Calculated properties

Crystal & Symmetry & System & Theory & Remark & Result \\
\hline
cubic yttrium(III) oxide & - & S$_{O}$ & DFT-HSE06 & - & (2+/4+) CTL above the VBM 1.04 eV; (2+/4+) CTL below the CBM 4.61 eV; (0/2+) CTL above the VBM 1.74 eV; (0/2+) CTL below the CBM 3.91 eV \\
C12H24MgO2 & P-1 & (111) surface, ending in H (out of H6C3) over H, H2C (out of H8C5), H6C4 (out of H8C5), H, H5C3 (out of H6C3) and HO, from the bulk band edges & r²SCAN+rVV10 & - & ionization potential (IP) 3.75 eV \\
RbGaCr2O8 & C2/m & Ni on Ga's site, in equilibrium with the phases into which the crystal would decompose & r²SCAN with HSE06 band edges & - & formation energy at the VBM for charge state +1 -0.33 eV; formation energy at the VBM for charge state 0 0.81 eV; formation energy at the VBM for charge state -1 2.56 eV \\
hexagonal boron nitride & #194 & silicon diffusing interstitially, net charge 0, unpaired electrons: 2 & DFT-r2SCAN & - & migration barrier in the (0 0 1) plane 0.22 eV \\
HgCd2S3 & Cmc21 & S on Cd's site & r²SCAN+rVV10 with HSE06 band edges & further charges may be stable & number of singly occupied orbitals in the +2 charge state 0.00; number of singly occupied orbitals in the +1 charge state 1; number of singly occupied orbitals in the 0 charge state 0.00 \\
Rb2Pt(CN)4 & Imma & P on N's site, site 8g at 0.25 0.53 0.25, in equilibrium with the phases into which the crystal would decompose & r²SCAN with HSE06 band edges & - & formation energy at the VBM for charge state +2 3.73 eV; formation energy at the VBM for charge state +1 3.32 eV; formation energy at the VBM for charge state 0 3.98 eV \\
calcium metaniobate (CaNb$_2$O$_6$) & #12 & (010)-oriented surface, terminated by CaNb$_2$O$_6$ over CaNb$_2$O$_6$, from the bulk band edges & DFT-r2SCAN & - & ionization potential (IP) 7.14 eV \\
hafnium zirconate (HfZrO$_4$) & #7 & Sr$_{Hf}$-Ti$_{Hf}$ pair, an ordered alloy & DFT-r2SCAN & the host may rearrange around Sr_Hf–Ti_Hf(0) & (2-/0) CTL above the VBM 0.55 eV \\
Dy2Au2In & P4/mbm & (100) surface, ending in half a plane of In over Au & DFT-r2SCAN & - & vertical relaxation of surface indium (negative towards the centre of the slab) -0.25 Å \\
LaRh$_2$Sn$_4$(101) slab & #62 & terminated by Rh over Sn, a half layer of Sn, a half layer of Sn, Sn, Rh, Rh and Rh & DFT-r2SCAN & - & surface formation energy 1.13 J m-2 \\
BaZn$_3$ScGaO$_7$(11-20) slab & #186 & terminated by a half layer of Zn$_2$O$_4$ over BaZnScGaO$_3$, from the bulk band edges & DFT-r2SCAN & - & ionization potential (IP) 6.17 eV \\
Sc$_2$Pt(100) slab & #62 & terminated by Sc over Sc and Pt & DFT-r2SCAN & - & vertical relaxation of surface scandium (negative towards the centre of the slab) -0.34 Å \\
tungsten sulfide selenide (WSeS) & #187 & self-trapped electron polaron & r²SCAN+rVV10 & no self-trapped carrier was found & polaron self-trapping energy 0.00 eV \\
Mg2SeS & P3m1 & (10-10) surface, ending in MgSe over MgS, from the bulk band edges & DFT-r2SCAN & - & ionization potential (IP) 6.83 eV \\
Y$_3$Pd$_2$Si$_3$(001) slab & #63 & terminated by Y over Pd & DFT-r2SCAN & - & E$_{vac}$ − E$_F$ 2.68 eV \\
GaAl4P5 & Imm2 & Al vacancy, site 4d at 0 0.4 0, in the growth that favours it most & r²SCAN with HSE06 band edges & further charges may be stable & formation energy at the VBM for charge state -3 8.08 eV \\